DFT results

r²SCAN gives Ni₅Sc (Cmmm, no. 65) a colour CIELAB (L*) of 81, a colour CIELAB (a*) of 1, a colour CIELAB (b*) of 4 and a colour CIELAB (C*) of 4. HSE predicts that Na3VBr6 (C2) has a calculated least direct gap of 2.79 eV. r²SCAN predicts that Al₈Au₄LaSi (P4mm, no. 99) has a mean Bader charge (La) of 1.49 e, a mean Bader charge (Au) of -3.50 e, a mean Bader charge (Al) of 1.80 e and a mean Bader charge (Si) of -1.88 e. r²SCAN+rVV10 gives C₁₄H₁₂CoN₂O₁₀ (P-1, no. 2) a field gradient Vzz (N) of -7.60 ×10²¹ V/m², a field gradient's asymmetry (N) of 0.22, a quadrupole coupling size (N) of 3.76 MHz, a highest NQR line (N) of 3.03 MHz, a field gradient Vzz (Co) of -16.8 ×10²¹ V/m² and a field gradient's asymmetry (Co) of 0.36.